Simulation summary

- La2C2N4ClF (space group Pm): r2SCAN average volume per atom 15.3 Å^3/atom
- Nb4Te7Se (space group Cm, No. 8): r2SCAN+rVV10 average volume per atom 26.9 Å^3/atom
- Al8N2P4SbAs (space group Amm2, No. 38): PET-OMat-S (machine-learned potential) average volume per atom 18.8 Å^3/atom
- Tl2VSCl5 (space group I4mm, No. 107): PET-MAD-S 1.6 (machine-learned potential) average volume per atom 25.4 Å^3/atom
- sodium lithium rhodium sulfide (NaLi2Rh3S6) (space group R-3, No. 148), +1.6% uniaxial strain along [0001]: PBEsol average volume per atom 16.4 Å^3/atom
- Ba2TlNbO6 (space group R-3): r2SCAN average volume per atom 15.0 Å^3/atom
- Ta-Nb-Mo compound TaNb2Mo3 (space group I4/mmm, No. 139), I4/mmm order with 67% unlike pairs: PBEsol average volume per atom 16.3 Å^3/atom
- Ta-Ti compound TaTi5 (space group P6/mmm, No. 191): MACE-MPA-0 (machine-learned potential) average volume per atom 17.2 Å^3/atom
- KRuO3 (space group P21/c), +1% biaxial strain in the (001) plane: HSE06 average volume per atom 20.5 Å^3/atom
- Ni8B3C (space group P422), +1.2% biaxial strain in the (110) plane: r2SCAN average volume per atom 8.6 Å^3/atom
- La2CoPtC (space group P4/mmm): PBEsol average volume per atom 19.6 Å^3/atom
- Fe-Co compound Fe6Co (space group R-3m, No. 166), at 3 GPa: PBEsol average volume per atom 10.8 Å^3/atom
- InAl4AsSb4 (space group I-4), at 1 GPa: BLYP+D3 average volume per atom 29.7 Å^3/atom
- L21 TaCo2Al, -0.5% biaxial strain in the (001) plane: r2SCAN average volume per atom 12.9 Å^3/atom
- TaAl2C2 (space group P63/mmc): PET-OMat-S (machine-learned potential) average volume per atom 12.5 Å^3/atom
- cesium rubidium oxide (Cs3RbO8) (space group C2, No. 5): r2SCAN average volume per atom 21.5 Å^3/atom